First-principles data

zinc perrhenate [P-3m1], atomically thin sheet, 1-layer slab | r2SCAN+D3(BJ) | energy of cleavage: 0.42 J m⁻²
TaGaOCl4 [C2], ultrathin sheet, 1 layer | rVV10 | energy of cleavage: 0.27 J m⁻²
kermesite (antimony oxysulfide) [P-1], atomically thin sheet, thickness of 2 layers | rev-vdW-DF2 | energy of cleavage: 0.43 J m⁻²
Zr<sub>2</sub>Sn<sub>3</sub>Se<sub>10</sub> [C2/m], atomically thin sheet, thickness of 2 layers | rVV10 | energy of cleavage: 0.41 J m⁻²
MnS<sub>6</sub>F<sub>2</sub> [C2/m], atomically thin sheet, thickness of 2 layers | HSE06+D3 (remark: not the ground state) | energy of cleavage: 0.28 J m⁻²
HfTeHI [R3m], sheet, 3 layers | SevenNet-l3i5+D3(BJ) (machine-learned potential) | energy of cleavage: 0.49 J m⁻²
2H-VS2 [P63/mmc], sheet, 1 layer | rev-vdW-DF2 | energy of cleavage: 0.41 J m⁻²
ordered ZrSe<sub>0.75</sub>Te<sub>1.25</sub> [Pm], atomically thin sheet, thickness of 2 layers | r2SCAN+D3(BJ) | energy of cleavage: 0.36 J m⁻²
TeSe<sub>2</sub> [R-3m], atomically thin sheet, thickness of 5 layers | rVV10 | energy of cleavage: 0.46 J m⁻²
ZrS<sub>2</sub>Br<sub>2</sub> [C2/m], atomically thin sheet, thickness of 3 layers | SevenNet-0+D3(BJ) (machine-learned potential) | energy of cleavage: 0.27 J m⁻²
NbMoS<sub>4</sub> [Cm], atomically thin sheet, 1-layer slab | DFT (LDA) | energy of cleavage: 0.33 J m⁻²
P2S3 [Pmn21], sheet, 3 layers | MACE-MPA-0+D3(BJ) (machine-learned potential) | energy of cleavage: 0.17 J m⁻²
InGaSe<sub>3</sub> [Cmc2<sub>1</sub>], atomically thin sheet, thickness of 2 layers | PET-OMat-S+D3(BJ) (machine-learned potential) | energy of cleavage: 0.33 J m⁻²
nickel(IV) oxide [P6<sub>3</sub>mc], atomically thin sheet, 1-layer slab | PET-MAD-S 1.6+D3(BJ) (machine-learned potential) | energy of cleavage: 0.30 J m⁻²
MgMoF<sub>6</sub> [C2/m], atomically thin sheet, 1-layer slab | r2SCAN+D3(BJ) | energy of cleavage: 0.28 J m⁻²
strontium hydride iodide [P4/nmm], atomically thin sheet, 1-layer slab | r2SCAN+D3(BJ)-ATM | energy of cleavage: 0.22 J m⁻²